Relaxed structures from a DFT study of these cases:
- a 2-atom Mn cluster on bare TiC(100)
- a single Mn adatom on bare TiC(100)
- a 3-atom Mn cluster on bare TiC(100)
- a 4-atom Mn cluster on bare TiC(100)
- a 5-atom Mn cluster on bare TiC(100)
- a 6-atom Mn cluster on bare TiC(100)

They can include metastable forms and reference structures, such as a clean host or a free molecule. Learned potentials proposed many of the starting structures, and made any amorphous part.

A slab (C52MnTi52, net moment 5.8 μB), relaxed in r2SCAN+rVV10 with the first 52 atoms held:
105
Lattice="11.0156 0 0 0 11.0156 0 0 0 25" pbc="T T F"
C 0 0 2
Ti 2.118 0.424 2
C 4.237 0.847 2
Ti 6.355 1.271 2
C 8.474 1.695 2
Ti 10.592 2.118 2
C 1.695 2.542 2
Ti 3.813 2.966 2
C 5.932 3.389 2
Ti 8.05 3.813 2
C 10.168 4.237 2
Ti 1.271 4.66 2
C 3.389 5.084 2
Ti 5.508 5.508 2
C 7.626 5.932 2
Ti 9.745 6.355 2
C 0.847 6.779 2
Ti 2.966 7.202 2
C 5.084 7.626 2
Ti 7.202 8.05 2
C 9.321 8.474 2
Ti 0.424 8.897 2
C 2.542 9.321 2
Ti 4.66 9.745 2
C 6.779 10.168 2
Ti 8.897 10.592 2
Ti 0 0 4.16
C 2.118 0.424 4.16
Ti 4.237 0.847 4.16
C 6.355 1.271 4.16
Ti 8.474 1.695 4.16
C 10.592 2.118 4.16
Ti 1.695 2.542 4.16
C 3.813 2.966 4.16
Ti 5.932 3.389 4.16
C 8.05 3.813 4.16
Ti 10.168 4.237 4.16
C 1.271 4.66 4.16
Ti 3.389 5.084 4.16
C 5.508 5.508 4.16
Ti 7.626 5.932 4.16
C 9.745 6.355 4.16
Ti 0.847 6.779 4.16
C 2.966 7.202 4.16
Ti 5.084 7.626 4.16
C 7.202 8.05 4.16
Ti 9.321 8.474 4.16
C 0.424 8.897 4.16
Ti 2.542 9.321 4.16
C 4.66 9.745 4.16
Ti 6.779 10.168 4.16
C 8.897 10.592 4.16
C 0 0.001 6.32
Ti 2.12 0.424 6.297
C 4.237 0.847 6.318
Ti 6.354 1.27 6.297
C 8.473 1.694 6.32
Ti 10.594 2.113 6.294
C 1.696 2.542 6.319
Ti 3.814 2.964 6.297
C 5.932 3.389 6.319
Ti 8.049 3.81 6.297
C 10.168 4.24 6.327
Ti 1.274 4.659 6.297
C 3.39 5.084 6.32
Ti 5.503 5.506 6.294
C 7.63 5.932 6.327
Ti 9.745 6.355 6.283
C 0.844 6.778 6.327
Ti 2.971 7.204 6.294
C 5.083 7.627 6.32
Ti 7.199 8.051 6.297
C 9.322 8.47 6.327
Ti 0.425 8.9 6.297
C 2.542 9.322 6.319
Ti 4.66 9.746 6.297
C 6.778 10.168 6.319
Ti 8.895 10.597 6.294
Ti 0.003 0.004 8.4
Ti 4.237 0.847 8.399
Ti 8.471 1.69 8.399
Ti 1.699 2.538 8.398
Ti 5.928 3.385 8.398
Ti 10.175 4.206 8.388
Ti 3.394 5.082 8.399
Ti 7.595 5.925 8.388
Ti 0.878 6.785 8.388
Ti 5.08 7.629 8.399
Ti 9.315 8.505 8.389
Ti 2.546 9.326 8.398
Ti 6.774 10.172 8.398
C 2.12 0.424 8.502
C 6.353 1.27 8.502
C 10.592 2.118 8.5
C 3.814 2.964 8.502
C 8.045 3.806 8.506
C 1.278 4.655 8.506
C 5.507 5.508 8.5
C 2.966 7.203 8.5
C 7.196 8.055 8.506
C 0.429 8.904 8.506
C 4.66 9.746 8.502
C 8.897 10.593 8.5
C 9.745 6.355 8.594
Mn 9.745 6.355 10.639

A slab (C52MnTi52, net moment 3.9 μB), relaxed in RPBE with the first 52 atoms held:
105
Lattice="11.0156 0 0 0 11.0156 0 0 0 25" pbc="T T F"
C 0 0 2
Ti 2.118 0.424 2
C 4.237 0.847 2
Ti 6.355 1.271 2
C 8.474 1.695 2
Ti 10.592 2.118 2
C 1.695 2.542 2
Ti 3.813 2.966 2
C 5.932 3.389 2
Ti 8.05 3.813 2
C 10.168 4.237 2
Ti 1.271 4.66 2
C 3.389 5.084 2
Ti 5.508 5.508 2
C 7.626 5.932 2
Ti 9.745 6.355 2
C 0.847 6.779 2
Ti 2.966 7.202 2
C 5.084 7.626 2
Ti 7.202 8.05 2
C 9.321 8.474 2
Ti 0.424 8.897 2
C 2.542 9.321 2
Ti 4.66 9.745 2
C 6.779 10.168 2
Ti 8.897 10.592 2
Ti 0 0 4.16
C 2.118 0.424 4.16
Ti 4.237 0.847 4.16
C 6.355 1.271 4.16
Ti 8.474 1.695 4.16
C 10.592 2.118 4.16
Ti 1.695 2.542 4.16
C 3.813 2.966 4.16
Ti 5.932 3.389 4.16
C 8.05 3.813 4.16
Ti 10.168 4.237 4.16
C 1.271 4.66 4.16
Ti 3.389 5.084 4.16
C 5.508 5.508 4.16
Ti 7.626 5.932 4.16
C 9.745 6.355 4.16
Ti 0.847 6.779 4.16
C 2.966 7.202 4.16
Ti 5.084 7.626 4.16
C 7.202 8.05 4.16
Ti 9.321 8.474 4.16
C 0.424 8.897 4.16
Ti 2.542 9.321 4.16
C 4.66 9.745 4.16
Ti 6.779 10.168 4.16
C 8.897 10.592 4.16
C 0 0.002 6.349
Ti 2.12 0.424 6.32
C 4.237 0.847 6.346
Ti 6.353 1.271 6.32
C 8.473 1.693 6.349
Ti 10.594 2.112 6.319
C 1.696 2.541 6.348
Ti 3.813 2.964 6.32
C 5.931 3.388 6.348
Ti 8.048 3.811 6.324
Ti 1.273 4.659 6.324
C 3.391 5.084 6.349
Ti 5.502 5.506 6.318
Ti 9.745 6.355 6.311
Ti 2.972 7.204 6.319
C 5.082 7.626 6.349
Ti 7.2 8.051 6.324
Ti 0.425 8.899 6.324
C 2.543 9.322 6.348
Ti 4.66 9.747 6.32
C 6.778 10.169 6.348
Ti 8.895 10.598 6.319
C 10.168 4.241 6.361
C 7.63 5.932 6.361
C 0.844 6.778 6.361
C 9.322 8.47 6.361
Ti 1.703 2.535 8.448
Ti 5.925 3.381 8.448
Ti 2.549 9.329 8.448
Ti 6.771 10.175 8.448
Ti 0.006 0.006 8.45
Ti 4.237 0.847 8.45
Ti 8.468 1.689 8.45
Ti 10.178 4.185 8.455
Ti 3.395 5.078 8.45
Ti 7.575 5.921 8.455
Ti 0.899 6.789 8.455
Ti 5.078 7.632 8.45
Ti 9.311 8.525 8.455
C 2.121 0.426 8.575
C 6.352 1.269 8.575
C 10.594 2.115 8.574
C 3.815 2.963 8.575
C 8.04 3.799 8.581
C 1.285 4.651 8.581
C 5.504 5.506 8.574
C 9.745 6.355 8.637
C 2.969 7.204 8.574
C 7.189 8.059 8.581
C 0.433 8.911 8.581
C 4.659 9.748 8.575
C 8.896 10.596 8.574
Mn 9.745 6.355 10.478

A slab (C52MnTi52, net moment 3.8 μB), relaxed in PBEsol with the first 52 atoms held:
105
Lattice="11.0156 0 0 0 11.0156 0 0 0 25" pbc="T T F"
C 0 0 2
Ti 2.118 0.424 2
C 4.237 0.847 2
Ti 6.355 1.271 2
C 8.474 1.695 2
Ti 10.592 2.118 2
C 1.695 2.542 2
Ti 3.813 2.966 2
C 5.932 3.389 2
Ti 8.05 3.813 2
C 10.168 4.237 2
Ti 1.271 4.66 2
C 3.389 5.084 2
Ti 5.508 5.508 2
C 7.626 5.932 2
Ti 9.745 6.355 2
C 0.847 6.779 2
Ti 2.966 7.202 2
C 5.084 7.626 2
Ti 7.202 8.05 2
C 9.321 8.474 2
Ti 0.424 8.897 2
C 2.542 9.321 2
Ti 4.66 9.745 2
C 6.779 10.168 2
Ti 8.897 10.592 2
Ti 0 0 4.16
C 2.118 0.424 4.16
Ti 4.237 0.847 4.16
C 6.355 1.271 4.16
Ti 8.474 1.695 4.16
C 10.592 2.118 4.16
Ti 1.695 2.542 4.16
C 3.813 2.966 4.16
Ti 5.932 3.389 4.16
C 8.05 3.813 4.16
Ti 10.168 4.237 4.16
C 1.271 4.66 4.16
Ti 3.389 5.084 4.16
C 5.508 5.508 4.16
Ti 7.626 5.932 4.16
C 9.745 6.355 4.16
Ti 0.847 6.779 4.16
C 2.966 7.202 4.16
Ti 5.084 7.626 4.16
C 7.202 8.05 4.16
Ti 9.321 8.474 4.16
C 0.424 8.897 4.16
Ti 2.542 9.321 4.16
C 4.66 9.745 4.16
Ti 6.779 10.168 4.16
C 8.897 10.592 4.16
C 0 0.002 6.295
Ti 2.12 0.424 6.273
C 4.237 0.847 6.293
Ti 6.353 1.271 6.273
C 8.473 1.693 6.295
Ti 10.594 2.112 6.271
C 1.696 2.541 6.294
Ti 3.813 2.964 6.273
C 5.931 3.388 6.294
Ti 8.048 3.81 6.275
C 10.168 4.239 6.304
Ti 1.274 4.658 6.275
C 3.391 5.084 6.295
Ti 5.501 5.506 6.271
C 7.628 5.932 6.304
Ti 9.745 6.355 6.266
C 0.845 6.778 6.304
Ti 2.972 7.204 6.271
C 5.082 7.627 6.295
Ti 7.199 8.052 6.275
C 9.321 8.472 6.304
Ti 0.426 8.9 6.275
C 2.543 9.322 6.294
Ti 4.66 9.747 6.273
C 6.778 10.169 6.294
Ti 8.895 10.598 6.271
Ti 0.005 0.006 8.353
Ti 4.237 0.847 8.353
Ti 8.468 1.689 8.353
Ti 1.702 2.535 8.351
Ti 5.925 3.382 8.351
Ti 10.179 4.186 8.355
Ti 3.395 5.079 8.353
Ti 7.575 5.921 8.355
Ti 0.898 6.789 8.355
Ti 5.078 7.631 8.353
Ti 9.311 8.524 8.355
Ti 2.549 9.329 8.351
Ti 6.771 10.175 8.351
C 2.121 0.425 8.465
C 6.352 1.269 8.465
C 10.594 2.114 8.463
C 3.815 2.963 8.465
C 8.041 3.801 8.473
C 1.283 4.652 8.473
C 5.503 5.506 8.463
C 9.745 6.355 8.475
C 2.971 7.204 8.463
C 7.191 8.059 8.473
C 0.432 8.909 8.473
C 4.659 9.748 8.465
C 8.895 10.597 8.463
Mn 9.745 6.355 10.272

A slab (C52Mn2Ti52, net moment 9 μB), relaxed in r2SCAN+rVV10 with the first 52 atoms held:
106
Lattice="11.0156 0 0 0 11.0156 0 0 0 25" pbc="T T F"
C 0 0 2
Ti 2.118 0.424 2
C 4.237 0.847 2
Ti 6.355 1.271 2
C 8.474 1.695 2
Ti 10.592 2.118 2
C 1.695 2.542 2
Ti 3.813 2.966 2
C 5.932 3.389 2
Ti 8.05 3.813 2
C 10.168 4.237 2
Ti 1.271 4.66 2
C 3.389 5.084 2
Ti 5.508 5.508 2
C 7.626 5.932 2
Ti 9.745 6.355 2
C 0.847 6.779 2
Ti 2.966 7.202 2
C 5.084 7.626 2
Ti 7.202 8.05 2
C 9.321 8.474 2
Ti 0.424 8.897 2
C 2.542 9.321 2
Ti 4.66 9.745 2
C 6.779 10.168 2
Ti 8.897 10.592 2
Ti 0 0 4.16
C 2.118 0.424 4.16
Ti 4.237 0.847 4.16
C 6.355 1.271 4.16
Ti 8.474 1.695 4.16
C 10.592 2.118 4.16
Ti 1.695 2.542 4.16
C 3.813 2.966 4.16
Ti 5.932 3.389 4.16
C 8.05 3.813 4.16
Ti 10.168 4.237 4.16
C 1.271 4.66 4.16
Ti 3.389 5.084 4.16
C 5.508 5.508 4.16
Ti 7.626 5.932 4.16
C 9.745 6.355 4.16
Ti 0.847 6.779 4.16
C 2.966 7.202 4.16
Ti 5.084 7.626 4.16
C 7.202 8.05 4.16
Ti 9.321 8.474 4.16
C 0.424 8.897 4.16
Ti 2.542 9.321 4.16
C 4.66 9.745 4.16
Ti 6.779 10.168 4.16
C 8.897 10.592 4.16
Ti 2.118 0.424 6.302
C 4.236 0.849 6.324
Ti 6.359 1.274 6.29
C 8.472 1.696 6.32
Ti 10.588 2.123 6.293
C 1.696 2.542 6.325
Ti 3.816 2.97 6.292
C 5.932 3.391 6.317
Ti 8.048 3.813 6.293
C 10.167 4.235 6.318
Ti 1.271 4.66 6.288
C 3.39 5.086 6.318
Ti 5.51 5.507 6.293
C 7.625 5.93 6.317
Ti 9.741 6.351 6.292
C 0.846 6.779 6.325
Ti 2.97 7.198 6.293
C 5.086 7.625 6.32
Ti 7.198 8.047 6.29
C 9.322 8.472 6.324
Ti 0.424 8.897 6.302
C 2.54 9.322 6.339
Ti 4.666 9.744 6.294
C 6.779 10.168 6.319
Ti 8.892 10.592 6.294
C 0.002 11.014 6.339
Ti 10.964 0.035 8.412
Ti 4.272 0.863 8.386
Ti 8.461 1.704 8.398
Ti 1.696 2.579 8.388
Ti 5.934 3.396 8.395
Ti 10.161 4.236 8.395
Ti 3.397 5.085 8.395
Ti 7.623 5.925 8.395
Ti 0.847 6.742 8.388
Ti 5.097 7.617 8.398
Ti 9.285 8.458 8.386
Ti 2.594 9.286 8.412
Ti 6.779 10.168 8.397
C 6.356 1.275 8.499
C 10.584 2.127 8.505
C 3.823 2.98 8.501
C 8.047 3.813 8.5
C 1.271 4.66 8.497
C 5.511 5.508 8.5
C 9.734 6.341 8.501
C 2.974 7.194 8.505
C 7.201 8.046 8.499
C 4.672 9.742 8.507
C 8.885 10.595 8.507
C 2.144 0.462 8.558
C 0.398 8.859 8.558
Mn 2.001 0.243 10.51
Mn 0.542 9.078 10.51

A slab (C52Mn2Ti52, net moment 9 μB), relaxed in r2SCAN+rVV10 with the first 52 atoms held:
106
Lattice="11.0156 0 0 0 11.0156 0 0 0 25" pbc="T T F"
C 0 0 2
Ti 2.118 0.424 2
C 4.237 0.847 2
Ti 6.355 1.271 2
C 8.474 1.695 2
Ti 10.592 2.118 2
C 1.695 2.542 2
Ti 3.813 2.966 2
C 5.932 3.389 2
Ti 8.05 3.813 2
C 10.168 4.237 2
Ti 1.271 4.66 2
C 3.389 5.084 2
Ti 5.508 5.508 2
C 7.626 5.932 2
Ti 9.745 6.355 2
C 0.847 6.779 2
Ti 2.966 7.202 2
C 5.084 7.626 2
Ti 7.202 8.05 2
C 9.321 8.474 2
Ti 0.424 8.897 2
C 2.542 9.321 2
Ti 4.66 9.745 2
C 6.779 10.168 2
Ti 8.897 10.592 2
Ti 0 0 4.16
C 2.118 0.424 4.16
Ti 4.237 0.847 4.16
C 6.355 1.271 4.16
Ti 8.474 1.695 4.16
C 10.592 2.118 4.16
Ti 1.695 2.542 4.16
C 3.813 2.966 4.16
Ti 5.932 3.389 4.16
C 8.05 3.813 4.16
Ti 10.168 4.237 4.16
C 1.271 4.66 4.16
Ti 3.389 5.084 4.16
C 5.508 5.508 4.16
Ti 7.626 5.932 4.16
C 9.745 6.355 4.16
Ti 0.847 6.779 4.16
C 2.966 7.202 4.16
Ti 5.084 7.626 4.16
C 7.202 8.05 4.16
Ti 9.321 8.474 4.16
C 0.424 8.897 4.16
Ti 2.542 9.321 4.16
C 4.66 9.745 4.16
Ti 6.779 10.168 4.16
C 8.897 10.592 4.16
C 0.002 0.001 6.325
Ti 2.122 0.42 6.292
C 4.239 0.846 6.319
Ti 6.351 1.267 6.294
C 8.475 1.696 6.339
Ti 10.591 2.119 6.305
C 1.695 2.541 6.325
Ti 3.813 2.966 6.289
C 5.931 3.391 6.325
Ti 8.051 3.812 6.305
C 10.167 4.235 6.339
Ti 1.275 4.665 6.294
C 3.387 5.085 6.319
Ti 5.504 5.511 6.292
C 7.624 5.931 6.325
Ti 9.745 6.36 6.294
C 0.848 6.781 6.321
Ti 2.966 7.204 6.294
C 5.083 7.627 6.317
Ti 7.2 8.054 6.292
C 9.321 8.474 6.32
Ti 0.426 8.893 6.291
C 2.543 9.32 6.317
Ti 4.66 9.742 6.294
C 6.778 10.166 6.321
Ti 8.896 10.587 6.294
Ti 4.237 0.839 8.394
Ti 8.437 1.641 8.416
Ti 1.731 2.541 8.387
Ti 5.895 3.391 8.387
Ti 10.204 4.291 8.416
Ti 3.39 5.092 8.394
Ti 7.61 5.967 8.386
Ti 0.858 6.792 8.398
Ti 5.078 7.629 8.395
Ti 9.321 8.474 8.396
Ti 2.549 9.318 8.395
Ti 6.769 10.155 8.398
Ti 0.016 10.98 8.386
C 2.133 0.413 8.5
C 6.347 1.263 8.506
C 3.813 2.966 8.497
C 1.28 4.669 8.506
C 5.493 5.518 8.5
C 9.748 6.367 8.507
C 2.966 7.206 8.5
C 7.199 8.051 8.499
C 0.427 8.896 8.5
C 4.66 9.741 8.5
C 8.894 10.58 8.507
C 10.631 2.093 8.556
C 8.011 3.839 8.556
Mn 10.409 2.239 10.506
Mn 8.233 3.693 10.506

A slab (C52Mn2Ti52, net moment 8.4 μB), relaxed in RPBE with the first 52 atoms held:
106
Lattice="11.0156 0 0 0 11.0156 0 0 0 25" pbc="T T F"
C 0 0 2
Ti 2.118 0.424 2
C 4.237 0.847 2
Ti 6.355 1.271 2
C 8.474 1.695 2
Ti 10.592 2.118 2
C 1.695 2.542 2
Ti 3.813 2.966 2
C 5.932 3.389 2
Ti 8.05 3.813 2
C 10.168 4.237 2
Ti 1.271 4.66 2
C 3.389 5.084 2
Ti 5.508 5.508 2
C 7.626 5.932 2
Ti 9.745 6.355 2
C 0.847 6.779 2
Ti 2.966 7.202 2
C 5.084 7.626 2
Ti 7.202 8.05 2
C 9.321 8.474 2
Ti 0.424 8.897 2
C 2.542 9.321 2
Ti 4.66 9.745 2
C 6.779 10.168 2
Ti 8.897 10.592 2
Ti 0 0 4.16
C 2.118 0.424 4.16
Ti 4.237 0.847 4.16
C 6.355 1.271 4.16
Ti 8.474 1.695 4.16
C 10.592 2.118 4.16
Ti 1.695 2.542 4.16
C 3.813 2.966 4.16
Ti 5.932 3.389 4.16
C 8.05 3.813 4.16
Ti 10.168 4.237 4.16
C 1.271 4.66 4.16
Ti 3.389 5.084 4.16
C 5.508 5.508 4.16
Ti 7.626 5.932 4.16
C 9.745 6.355 4.16
Ti 0.847 6.779 4.16
C 2.966 7.202 4.16
Ti 5.084 7.626 4.16
C 7.202 8.05 4.16
Ti 9.321 8.474 4.16
C 0.424 8.897 4.16
Ti 2.542 9.321 4.16
C 4.66 9.745 4.16
Ti 6.779 10.168 4.16
C 8.897 10.592 4.16
Ti 2.121 0.421 6.318
C 4.239 0.846 6.346
Ti 6.352 1.268 6.321
Ti 10.59 2.12 6.336
Ti 3.813 2.966 6.315
Ti 8.052 3.812 6.336
Ti 1.274 4.664 6.321
C 3.387 5.085 6.346
Ti 5.505 5.511 6.318
Ti 9.746 6.359 6.321
C 0.848 6.78 6.348
Ti 2.966 7.204 6.318
C 5.083 7.627 6.344
Ti 7.2 8.053 6.317
C 9.321 8.474 6.348
Ti 0.426 8.894 6.317
C 2.543 9.32 6.344
Ti 4.66 9.743 6.318
C 6.778 10.167 6.348
Ti 8.896 10.588 6.321
C 0.002 0 6.353
C 8.475 1.696 6.368
C 1.696 2.541 6.354
C 5.931 3.39 6.354
C 10.167 4.235 6.368
C 7.625 5.932 6.353
Ti 4.237 0.839 8.446
Ti 1.733 2.54 8.444
Ti 5.893 3.391 8.444
Ti 3.389 5.093 8.446
Ti 7.61 5.968 8.443
Ti 5.078 7.63 8.447
Ti 9.321 8.474 8.448
Ti 2.549 9.318 8.447
Ti 0.016 10.979 8.443
Ti 8.436 1.64 8.482
Ti 10.205 4.292 8.482
Ti 0.858 6.793 8.451
Ti 6.768 10.155 8.451
C 2.133 0.413 8.571
C 6.344 1.26 8.579
C 10.629 2.094 8.624
C 3.813 2.966 8.568
C 8.013 3.837 8.624
C 1.282 4.671 8.579
C 5.493 5.519 8.571
C 9.748 6.37 8.581
C 2.966 7.206 8.571
C 7.198 8.051 8.57
C 0.428 8.896 8.57
C 4.66 9.741 8.571
C 8.893 10.577 8.581
Mn 10.393 2.248 10.554
Mn 8.249 3.683 10.554

A slab (C52Mn2Ti52, net moment 7.8 μB), relaxed in PBEsol with the first 52 atoms held:
106
Lattice="11.0156 0 0 0 11.0156 0 0 0 25" pbc="T T F"
C 0 0 2
Ti 2.118 0.424 2
C 4.237 0.847 2
Ti 6.355 1.271 2
C 8.474 1.695 2
Ti 10.592 2.118 2
C 1.695 2.542 2
Ti 3.813 2.966 2
C 5.932 3.389 2
Ti 8.05 3.813 2
C 10.168 4.237 2
Ti 1.271 4.66 2
C 3.389 5.084 2
Ti 5.508 5.508 2
C 7.626 5.932 2
Ti 9.745 6.355 2
C 0.847 6.779 2
Ti 2.966 7.202 2
C 5.084 7.626 2
Ti 7.202 8.05 2
C 9.321 8.474 2
Ti 0.424 8.897 2
C 2.542 9.321 2
Ti 4.66 9.745 2
C 6.779 10.168 2
Ti 8.897 10.592 2
Ti 0 0 4.16
C 2.118 0.424 4.16
Ti 4.237 0.847 4.16
C 6.355 1.271 4.16
Ti 8.474 1.695 4.16
C 10.592 2.118 4.16
Ti 1.695 2.542 4.16
C 3.813 2.966 4.16
Ti 5.932 3.389 4.16
C 8.05 3.813 4.16
Ti 10.168 4.237 4.16
C 1.271 4.66 4.16
Ti 3.389 5.084 4.16
C 5.508 5.508 4.16
Ti 7.626 5.932 4.16
C 9.745 6.355 4.16
Ti 0.847 6.779 4.16
C 2.966 7.202 4.16
Ti 5.084 7.626 4.16
C 7.202 8.05 4.16
Ti 9.321 8.474 4.16
C 0.424 8.897 4.16
Ti 2.542 9.321 4.16
C 4.66 9.745 4.16
Ti 6.779 10.168 4.16
C 8.897 10.592 4.16
Ti 2.121 0.42 6.271
C 4.239 0.846 6.293
Ti 6.35 1.266 6.272
C 8.474 1.694 6.308
Ti 10.59 2.12 6.285
C 1.697 2.542 6.3
Ti 3.813 2.966 6.268
C 5.929 3.39 6.3
Ti 8.052 3.812 6.285
C 10.168 4.237 6.308
Ti 1.276 4.665 6.272
C 3.388 5.086 6.293
Ti 5.505 5.511 6.271
C 7.624 5.934 6.299
Ti 9.746 6.361 6.272
C 0.848 6.781 6.295
Ti 2.967 7.204 6.271
C 5.082 7.627 6.291
Ti 7.2 8.053 6.27
C 9.321 8.474 6.295
Ti 0.426 8.894 6.27
C 2.544 9.32 6.291
Ti 4.659 9.742 6.271
C 6.778 10.166 6.295
Ti 8.896 10.586 6.272
C 0.002 11.014 6.299
Ti 7.609 5.972 8.349
Ti 0.017 10.975 8.349
Ti 4.236 0.838 8.351
Ti 8.43 1.63 8.378
Ti 1.737 2.541 8.35
Ti 5.889 3.39 8.35
Ti 10.212 4.301 8.379
Ti 3.39 5.094 8.351
Ti 0.86 6.795 8.354
Ti 5.077 7.63 8.35
Ti 9.321 8.473 8.353
Ti 2.549 9.317 8.35
Ti 6.766 10.152 8.354
C 2.133 0.413 8.464
C 6.344 1.259 8.472
C 10.628 2.095 8.484
C 3.813 2.966 8.46
C 8.014 3.837 8.484
C 1.282 4.673 8.471
C 5.494 5.518 8.464
C 9.749 6.37 8.473
C 2.967 7.207 8.463
C 7.198 8.05 8.461
C 0.428 8.897 8.461
C 4.659 9.741 8.463
C 8.892 10.576 8.473
Mn 10.365 2.265 10.323
Mn 8.276 3.664 10.322

A slab (C52Mn3Ti52, net moment 3.1 μB), relaxed in r2SCAN+rVV10 with the first 52 atoms held:
107
Lattice="11.0156 0 0 0 11.0156 0 0 0 25" pbc="T T F"
C 0 0 2
Ti 2.118 0.424 2
C 4.237 0.847 2
Ti 6.355 1.271 2
C 8.474 1.695 2
Ti 10.592 2.118 2
C 1.695 2.542 2
Ti 3.813 2.966 2
C 5.932 3.389 2
Ti 8.05 3.813 2
C 10.168 4.237 2
Ti 1.271 4.66 2
C 3.389 5.084 2
Ti 5.508 5.508 2
C 7.626 5.932 2
Ti 9.745 6.355 2
C 0.847 6.779 2
Ti 2.966 7.202 2
C 5.084 7.626 2
Ti 7.202 8.05 2
C 9.321 8.474 2
Ti 0.424 8.897 2
C 2.542 9.321 2
Ti 4.66 9.745 2
C 6.779 10.168 2
Ti 8.897 10.592 2
Ti 0 0 4.16
C 2.118 0.424 4.16
Ti 4.237 0.847 4.16
C 6.355 1.271 4.16
Ti 8.474 1.695 4.16
C 10.592 2.118 4.16
Ti 1.695 2.542 4.16
C 3.813 2.966 4.16
Ti 5.932 3.389 4.16
C 8.05 3.813 4.16
Ti 10.168 4.237 4.16
C 1.271 4.66 4.16
Ti 3.389 5.084 4.16
C 5.508 5.508 4.16
Ti 7.626 5.932 4.16
C 9.745 6.355 4.16
Ti 0.847 6.779 4.16
C 2.966 7.202 4.16
Ti 5.084 7.626 4.16
C 7.202 8.05 4.16
Ti 9.321 8.474 4.16
C 0.424 8.897 4.16
Ti 2.542 9.321 4.16
C 4.66 9.745 4.16
Ti 6.779 10.168 4.16
C 8.897 10.592 4.16
Ti 2.118 0.421 6.295
C 4.237 0.852 6.337
Ti 6.359 1.268 6.292
C 8.476 1.693 6.318
Ti 10.588 2.112 6.291
C 1.698 2.54 6.341
Ti 3.813 2.958 6.291
C 5.931 3.388 6.328
Ti 8.051 3.813 6.286
C 10.167 4.237 6.324
Ti 1.267 4.659 6.303
C 3.391 5.085 6.306
Ti 5.518 5.512 6.279
C 7.628 5.933 6.318
Ti 9.739 6.358 6.29
C 0.851 6.781 6.34
Ti 2.963 7.21 6.286
C 5.082 7.63 6.328
Ti 7.208 8.054 6.288
C 9.319 8.475 6.319
Ti 0.422 8.898 6.296
C 2.545 9.318 6.335
Ti 4.661 9.748 6.293
C 6.781 10.171 6.319
Ti 8.896 10.591 6.289
C 0 11.013 6.321
Ti 3.44 5.095 8.336
Ti 4.251 0.827 8.409
Ti 8.478 1.685 8.393
Ti 1.659 2.492 8.415
Ti 5.982 3.382 8.385
Ti 10.129 4.229 8.384
Ti 7.632 5.939 8.394
Ti 0.803 6.811 8.414
Ti 5.128 7.653 8.385
Ti 9.313 8.48 8.395
Ti 2.541 9.342 8.41
Ti 6.789 10.173 8.394
Ti 11.005 11.006 8.395
C 2.112 0.412 8.508
C 6.368 1.266 8.503
C 10.579 2.103 8.501
C 8.048 3.809 8.498
C 1.227 4.652 8.534
C 5.53 5.517 8.527
C 9.728 6.365 8.507
C 7.204 8.057 8.499
C 0.412 8.902 8.499
C 4.672 9.755 8.506
C 8.896 10.59 8.502
C 3.839 2.951 8.622
C 2.98 7.229 8.626
Mn 3.642 3.607 10.504
Mn 1.335 4.653 10.511
Mn 3.098 6.51 10.511

A slab (C52Mn3Ti52, net moment 4.6 μB), relaxed in r2SCAN+rVV10 with the first 52 atoms held:
107
Lattice="11.0156 0 0 0 11.0156 0 0 0 25" pbc="T T F"
C 0 0 2
Ti 2.118 0.424 2
C 4.237 0.847 2
Ti 6.355 1.271 2
C 8.474 1.695 2
Ti 10.592 2.118 2
C 1.695 2.542 2
Ti 3.813 2.966 2
C 5.932 3.389 2
Ti 8.05 3.813 2
C 10.168 4.237 2
Ti 1.271 4.66 2
C 3.389 5.084 2
Ti 5.508 5.508 2
C 7.626 5.932 2
Ti 9.745 6.355 2
C 0.847 6.779 2
Ti 2.966 7.202 2
C 5.084 7.626 2
Ti 7.202 8.05 2
C 9.321 8.474 2
Ti 0.424 8.897 2
C 2.542 9.321 2
Ti 4.66 9.745 2
C 6.779 10.168 2
Ti 8.897 10.592 2
Ti 0 0 4.16
C 2.118 0.424 4.16
Ti 4.237 0.847 4.16
C 6.355 1.271 4.16
Ti 8.474 1.695 4.16
C 10.592 2.118 4.16
Ti 1.695 2.542 4.16
C 3.813 2.966 4.16
Ti 5.932 3.389 4.16
C 8.05 3.813 4.16
Ti 10.168 4.237 4.16
C 1.271 4.66 4.16
Ti 3.389 5.084 4.16
C 5.508 5.508 4.16
Ti 7.626 5.932 4.16
C 9.745 6.355 4.16
Ti 0.847 6.779 4.16
C 2.966 7.202 4.16
Ti 5.084 7.626 4.16
C 7.202 8.05 4.16
Ti 9.321 8.474 4.16
C 0.424 8.897 4.16
Ti 2.542 9.321 4.16
C 4.66 9.745 4.16
Ti 6.779 10.168 4.16
C 8.897 10.592 4.16
C 0.001 0.002 6.32
Ti 2.118 0.424 6.291
C 4.236 0.845 6.32
Ti 6.356 1.264 6.288
C 8.474 1.692 6.321
Ti 10.595 2.112 6.288
C 1.696 2.541 6.321
Ti 3.812 2.963 6.294
C 5.93 3.393 6.331
Ti 8.052 3.811 6.291
C 10.17 4.241 6.333
Ti 1.272 4.66 6.295
C 3.394 5.085 6.337
Ti 5.502 5.506 6.283
C 7.626 5.932 6.312
Ti 9.751 6.357 6.283
C 0.842 6.777 6.337
Ti 2.965 7.203 6.294
C 5.082 7.622 6.333
Ti 7.201 8.052 6.291
C 9.323 8.471 6.331
Ti 0.425 8.9 6.294
C 2.541 9.322 6.321
Ti 4.657 9.751 6.288
C 6.778 10.171 6.32
Ti 8.897 10.6 6.288
Ti 0.004 0.005 8.397
Ti 4.233 0.843 8.397
Ti 8.476 1.688 8.395
Ti 1.699 2.534 8.396
Ti 5.932 3.346 8.387
Ti 10.184 4.198 8.389
Ti 3.369 5.076 8.408
Ti 7.626 5.932 8.358
Ti 0.868 6.787 8.408
Ti 5.068 7.665 8.389
Ti 9.321 8.517 8.387
Ti 2.538 9.329 8.396
Ti 6.777 10.175 8.395
C 2.118 0.424 8.502
C 6.352 1.269 8.501
C 10.596 2.116 8.5
C 3.809 2.954 8.503
C 8.055 3.788 8.509
C 1.282 4.652 8.508
C 2.955 7.21 8.508
C 7.197 8.075 8.509
C 0.427 8.909 8.502
C 4.657 9.747 8.5
C 8.901 10.594 8.501
C 5.501 5.506 8.613
C 9.752 6.357 8.613
Mn 6.05 5.616 10.537
Mn 9.203 6.248 10.537
Mn 7.626 5.934 12.608
